Calculated properties

r2SCAN+U shifted to the HSE06 gap run on LiMn3F7 (Cmcm, No. 63) finished: long-wavelength refractive index = 1.51, high-frequency relative permittivity = 2.27, n(589 nm) = 1.52, double refraction at long wavelengths = 0.008, birefringence value (Δn) at λ = 589 nm = 0.008, Abbe's number = 72
r2SCAN+rVV10 shifted to the HSE06 gap run on AcI2F (R3m) finished: long-wavelength refractive index = 2.01, high-frequency relative permittivity = 4.03, n(589 nm) = 2.06, double refraction at long wavelengths = 0.055, birefringence value (Δn) at λ = 589 nm = 0.061, Abbe's number = 25
r2SCAN+rVV10 shifted to the HSE06 gap run on C10H18CuN6S2 (P-1, No. 2) finished: long-wavelength refractive index = 1.97, high-frequency relative permittivity = 3.89, n(589 nm) = 2.18, double refraction at long wavelengths = 0.623, birefringence value (Δn) at λ = 589 nm = 0.995, direct absorption edge (α = 1 μm⁻¹) = 2.31 eV
r2SCAN shifted to the HSE06 gap run on InPaV2O8 (I-4, No. 82) finished: long-wavelength refractive index = 2.41, high-frequency relative permittivity = 5.79, n(589 nm) = 2.67, double refraction at long wavelengths = 0.079, birefringence value (Δn) at λ = 589 nm = 0.069, direct absorption edge (α = 1 μm⁻¹) = 2.40 eV
r2SCAN shifted to the HSE06 gap run on Na3Sr2F7 (I4/mmm) finished: long-wavelength refractive index = 1.34, high-frequency relative permittivity = 1.79, n(589 nm) = 1.34, double refraction at long wavelengths = 0.003, birefringence value (Δn) at λ = 589 nm = 0.003, Abbe's number = 72
r2SCAN shifted to the HSE06 gap + SOC run on RbTl3Cl4 (Cmmm, No. 65) finished: long-wavelength refractive index = 1.97, high-frequency relative permittivity = 3.88, n(589 nm) = 2.05, double refraction at long wavelengths = 0.003, birefringence value (Δn) at λ = 589 nm = 0.003, Abbe's number = 15
r2SCAN+rVV10 shifted to the HSE06 gap run on CuAl2Se3I (Cm, No. 8) finished: long-wavelength refractive index = 2.38, high-frequency relative permittivity = 5.66, n(589 nm) = 2.51, double refraction at long wavelengths = 0.065, birefringence value (Δn) at λ = 589 nm = 0.075, direct absorption edge (α = 1 μm⁻¹) = 2.84 eV
r2SCAN+rVV10 shifted to the HSE06 gap run on CsNaCeSe3 (P21/m, No. 11) finished: long-wavelength refractive index = 2.32, high-frequency relative permittivity = 5.39, n(589 nm) = 2.91, double refraction at long wavelengths = 0.239, birefringence value (Δn) at λ = 589 nm = 0.716, direct absorption edge (α = 1 μm⁻¹) = 2.12 eV
r2SCAN shifted to the HSE06 gap run on Ra2CaWO6 (Fm-3m, No. 225) finished: long-wavelength refractive index = 2.06, high-frequency relative permittivity = 4.25, n(589 nm) = 2.11, Abbe's number = 29, direct absorption edge (α = 1 μm⁻¹) = 4.70 eV, calculated excess of the optical onset over the energy gap = 0.43 eV
r2SCAN+rVV10 shifted to the HSE06 gap run on PoS2 (C2/m, No. 12) finished: long-wavelength refractive index = 3.46, high-frequency relative permittivity = 11.9, n(589 nm) = 4.60, double refraction at long wavelengths = 1.029, birefringence value (Δn) at λ = 589 nm = 1.821, direct absorption edge (α = 1 μm⁻¹) = 2.17 eV
r2SCAN+U shifted to the HSE06 gap run on FeIn2PuO8 (Cmmm, No. 65) finished: long-wavelength refractive index = 2.45, high-frequency relative permittivity = 6.00, n(589 nm) = 2.99, double refraction at long wavelengths = 0.420, birefringence value (Δn) at λ = 589 nm = 1.190, direct absorption edge (α = 1 μm⁻¹) = 2.04 eV
r2SCAN shifted to the HSE06 gap run on CaAgVO4 (Pnma, No. 62) finished: long-wavelength refractive index = 2.04, high-frequency relative permittivity = 4.15, n(589 nm) = 2.10, double refraction at long wavelengths = 0.133, birefringence value (Δn) at λ = 589 nm = 0.159, Abbe's number = 23
r2SCAN+U shifted to the HSE06 gap run on Co3(P2O7)2 (P21/c, No. 14) finished: long-wavelength refractive index = 3.28, high-frequency relative permittivity = 10.8, n(589 nm) = 1.78, double refraction at long wavelengths = 2.493, birefringence value (Δn) at λ = 589 nm = 0.417, direct absorption edge (α = 1 μm⁻¹) = 0.33 eV
r2SCAN+rVV10 shifted to the HSE06 gap run on C4H10N16O8 (P-1) finished: long-wavelength refractive index = 1.80, high-frequency relative permittivity = 3.24, n(589 nm) = 1.85, double refraction at long wavelengths = 0.398, birefringence value (Δn) at λ = 589 nm = 0.461, Abbe's number = 19
r2SCAN shifted to the HSE06 gap run on Be4TeO7 (F-43m, No. 216) finished: long-wavelength refractive index = 1.74, high-frequency relative permittivity = 3.02, n(589 nm) = 1.76, Abbe's number = 55, direct absorption edge (α = 1 μm⁻¹) = 4.55 eV, calculated excess of the optical onset over the energy gap = 1.02 eV
r2SCAN+rVV10 shifted to the HSE06 gap run on K3InPa2Te6 (C2/m, No. 12) finished: long-wavelength refractive index = 2.72, high-frequency relative permittivity = 7.40, n(589 nm) = 2.86, double refraction at long wavelengths = 0.521, birefringence value (Δn) at λ = 589 nm = 0.471, direct absorption edge (α = 1 μm⁻¹) = 1.19 eV